In2GaNAs2 (P3m1); HSE06 hybrid DFT; calculated bandgap 0.00 eV
B2 NiAl (Pm-3m), biaxially strained by +1.5% in the (111) plane; DFT (PBEsol); electronic DOS in a window of about ±0.2 eV centered on the Fermi energy 0.422 states/eV per atom; ⟨vF⟩ 6.961 10⁵ m/s; energy relative to the unstrained structure 5.997 meV/atom; mean biaxial stress (tension positive) 5.711 GPa